Simulation summary

When RuAl2 [I4/mmm] is calculated with DFT (r2SCAN) (remark: without LO-TO splitting), the highest Γ-point phonon frequency is 457 cm-1. We ran MACE-MPA-0 (machine-learned potential) on Ti2Ni [I4/mmm] (constrained to the Ti2Pd lattice) (remark: without LO-TO splitting) and found that its highest Γ-point phonon frequency is 275 cm-1.